Calculated properties

Within TASK, an O vacancy near the interface of amorphous Al2O3 on amorphous InGaZn4O7 (2.2 Å into the amorphous InGaZn4O7 from interface 1) (remark: one site in one model; shallow levels aren't counted; a lower structure may be missing) is found to have a thermodynamically stable charge state with E_F at the valence band maximum of amorphous InGaZn4O7 of 2 e and a stable charge q with the Fermi energy at the amorphous InGaZn4O7 conduction-band edge of 0.00 e.

Within HISS, a complex of a Zn vacancy and added H near the a-HfO2/a-InGaZn4O7 heterointerface (in the amorphous InGaZn4O7, 2.2 Å away from interface 1) (remark: one site in one model; shallow levels aren't counted; the passivant doesn't stay bonded at the defect; the defect moves or rebonds away from this site; includes a wider rearrangement of the stack; its depth differs with its charge) is found to have a thermodynamically stable charge state with E_F at the valence band maximum of amorphous InGaZn4O7 of 3 e and a stable charge q with the Fermi energy at the amorphous InGaZn4O7 conduction-band edge of -1 e.